First-principles data

crystal; case; method; remark; thermodynamic threshold (T = 0 K) [eV]
the gas-phase dissociative ionization e⁻ + SiEt3Cl → SiEt3⁺ + Cl + 2 e⁻; -; CCSD(T)//ωB97X-D3(BJ); not checked against measurements; 11.11
the gas-phase ion-pair formation e⁻ + NbF4(OiPr) → NbF4⁻ + OiPr⁺ (rearranged) + e⁻; -; r2SCAN-D4//ωB97X-D3(BJ); not checked against measurements; 8.43
the gas-phase dissociative ionization e⁻ + Hf(NH2)(NMe2)2 → Hf(NH2)(NMe2) + NMe2⁺ (rearranged) + 2 e⁻; -; B2GP-PLYP-D3(BJ)//ωB97X-D3(BJ); not checked against measurements; 9.55
gas-phase dissociative ionization e⁻ + GeCl3(OEt) → GeCl2(OEt) + Cl⁺ + 2 e⁻; -; CCSD(T)//ωB97X-D3(BJ); not checked against measurements; 16.86
LaCl3⁻ + CO channel of dissociative attachment to LaCl3(CO) in the gas phase; -; PBE0-D3(BJ)//ωB97X-D3(BJ); not checked against measurements; -0.97
the gas-phase ion-pair formation e⁻ + GaCl2(NiPr2) → GaCl2⁻ + NiPr2⁺ (rearranged) + e⁻; -; B2GP-PLYP-D3(BJ)//ωB97X-D3(BJ); not checked against measurements; 4.82
gas-phase dissociative electron attachment e⁻ + Pd(NH2)(hfac) → Pd(NH2)⁻ + hfac; hfac: hexafluoroacetylacetonato; ωB97M-V//ωB97X-D3(BJ); not checked against measurements; 2.03
the gas-phase dissociative electron attachment e⁻ + CrO2H(NMe2) → CrO2H⁻ + NMe2; -; r2SCAN-D4//ωB97X-D3(BJ); "not checked against measurements; the double hybrid and the other functionals disagree"; 0.66
gas-phase dissociative electron attachment e⁻ + LaCl2(NHtBu) → LaCl(NHtBu) + Cl⁻; -; B2GP-PLYP-D3(BJ)//ωB97X-D3(BJ); not checked against measurements; 1.82
NiPr2⁻ + MgH fragmentation channel in DEA to gaseous MgH(NiPr2); -; r2SCAN-D4//ωB97X-D3(BJ); not checked against measurements; 2.18
dissociative electron ionisation of isolated Fe(CO)2(NO) (products: Fe(CO)(NO), CO⁺, 2 e⁻); -; CCSD(T)//ωB97X-D3(BJ); "not checked against measurements; some of this molecule's thresholds have a large triples correction"; 15.37
gas-phase dissociative electron attachment e⁻ + ZrH(vinyl)3 → Zr(vinyl)3 + H⁻; -; ωB97M-V//ωB97X-D3(BJ); not checked against measurements; 2.25
gas-phase dissociative electron attachment e⁻ + SnMe3Et → SnMe3⁻ + C2H5; -; CCSD(T)//ωB97X-D3(BJ); not checked against measurements; 1.22
gas-phase ion-pair formation e⁻ + As(NMe2)2 → As(NMe2)⁻ + NMe2⁺ (rearranged) + e⁻; -; r2SCAN-D4//ωB97X-D3(BJ); not checked against measurements; 7.35
gas-phase dissociative electron attachment e⁻ + GaMe3(PH3) → GaMe2(PH3)⁻ (as loosely held pieces) + CH3; -; r2SCAN-D4//ωB97X-D3(BJ); not checked against measurements; 2.26
gas-phase dissociative electron attachment e⁻ + NbF4(OiPr) → NbF3(OiPr)⁻ + F; -; ωB97M-V//ωB97X-D3(BJ); not checked against measurements; 4.10
the gas-phase ion-pair formation e⁻ + OsO3F2 → OsO2F2⁺ + O⁻ + e⁻; -; CCSD(T)//ωB97X-D3(BJ); "not checked against measurements; some of this molecule's thresholds have a large triples correction"; 12.70
the gas-phase ion-pair formation e⁻ + SnMe2(NMe2) → SnMe2⁻ + NMe2⁺ (rearranged) + e⁻; -; CCSD(T)//ωB97X-D3(BJ); not checked against measurements; 6.59
gas-phase dissociative electron attachment e⁻ + AuCl(PMe3) → Au(PMe3) + Cl⁻; -; CCSD(T)//ωB97X-D3(BJ); not checked against measurements; 1.09
gas-phase reaction LaCl3(pyridine) + e⁻ → LaCl3⁻ + pyridine⁺ + e⁻; py: pyridine; r2SCAN-D4//ωB97X-D3(BJ); not checked against measurements; 8.67
gas-phase dissociative ionization e⁻ + GaCpCl2 → GaCl2⁺ + Cp + 2 e⁻; -; CCSD(T)//ωB97X-D3(BJ); not checked against measurements; 10.85
Cl⁺ fragment ion production via e⁻ + Nb(CF3)Cl4 → Nb(CF3)Cl3 + Cl⁺ + 2e⁻ in the gas phase; -; ωB97M-V//ωB97X-D3(BJ); not checked against measurements; 15.95
gas-phase dissociative ionization e⁻ + YH(NMe2)2 → Y(NMe2)2⁺ + H + 2 e⁻; -; PBE0-D3(BJ)//ωB97X-D3(BJ); not checked against measurements; 8.08
gas-phase ion-pair formation e⁻ + LaCl3(NMe3) → LaCl2(NMe3)⁺ + Cl⁻ + e⁻; -; PBE0-D3(BJ)//ωB97X-D3(BJ); not checked against measurements; 7.02
gas-phase electron-impact dissociative ionization of Ru(CO)4·py to Ru(CO)4⁺ + neutral pyridine, with 2 electrons outgoing; py: pyridine; r2SCAN-D4//ωB97X-D3(BJ); not checked against measurements; 8.86